Compound; Symmetry; Method; Bulk modulus B [GPa]
K1 Pr1 Te2; R-3m; r²SCAN+rVV10; 30